{"compound": "triclinic AlBr4 (aluminum bromide)", "space_group": "P-1", "system": "neutral interstitial lithium atom, 30-atom supercell, elemental reference states", "method": "rVV10", "formation energy [eV]": -2.03}